First-principles data

PBEsol predicts that MgBeZn2O4 (I-42m) has a computed smallest direct gap of 2.136 eV.

r2SCAN predicts that CuAl4(1 1 0) (I4/mmm) (6.0-Å-thick slab) has a work function of 4.6 eV.

r2SCAN predicts that EuRh2Ge2 (I4/mmm) has a density of states within about 0.2 eV of the Fermi level of 0.678 states/eV per atom, a spin polarisation near the Fermi level of 55.76 % and a largest spin moment on one atom of 6.822 μB.

HSE06 gives Tl2RuCl2Br4(1 1 0) (C2/m) (5.7-Å-thick slab) (remark: doubtful: this k-mesh is coarse for a metal) an ionization energy of 6.9 eV.